Calculated properties

- chromium titanium sulfide CrTi2S6 [No. 12], (20-1)-oriented surface, outermost layer 3 S, subsurface CrTi2: r2SCAN+rVV10 μ_loc (topmost Cr atoms) 2.44 Bohr magnetons
- (01-1) SrZnNi(PO4)2 surface [No. 2], outermost layer 2 O, subsurface O: r2SCAN+U μ_loc (topmost Ni atoms) 1.68 Bohr magnetons
- barium manganese antimonide BaMnSb2 [No. 139], (001)-oriented surface, outermost layer a half-occupied layer of Sb, subsurface Ba: r2SCAN+rVV10 μ_loc (topmost Mn atoms) 4.14 Bohr magnetons
- (001) intermetallic EuGa surface [No. 12], outermost layer Eu, subsurface Eu and 2 Ga: r²SCAN μ_loc (topmost Eu atoms) 6.93 Bohr magnetons
- TmMn2 [P63/mmc], (0001) surface, ending in half a plane of Mn over Tm: r²SCAN (remark: 4f moments left out) μ_loc (topmost Mn atoms) 4.02 Bohr magnetons
- yttrium iridium oxide YIrO4 [No. 14], (001)-oriented surface, outermost layer O, subsurface Y: r²SCAN μ_loc (topmost Ir atoms) 0.66 Bohr magnetons
- thallium niobium vanadium chloride Tl2Nb6VCl18 [No. 148], (01-12)-oriented surface, outermost layer Tl, subsurface Cl: r2SCAN+U μ_loc (topmost V atoms) 2.48 Bohr magnetons
- barium praseodymium nickel oxide BaPr2NiO5 [No. 71], (010)-oriented surface, outermost layer 2 O, subsurface BaPr2NiO: r2SCAN+U (remark: 4f moments left out) μ_loc (topmost Ni atoms) 1.57 Bohr magnetons